First-principles data

amorphous HfO2 with 6.7×10¹⁴ OH/cm², reaction Ru(acac)3 → Ru(acac)2* + acac* (Ru(acac)3 = tris(acetylacetonato)ruthenium), 2.39 nm² cell
functional: r2SCAN+rVV10
remark: this method missed its lab check on barriers; a higher saddle may lie on the way; a lower path may exist; one patch of a glass that a learned potential made; the saddle covers only part of the step
activation energy E_a referenced to the adsorbed state: 1.73 eV
E_TS relative to the separated reactants: 0.17 eV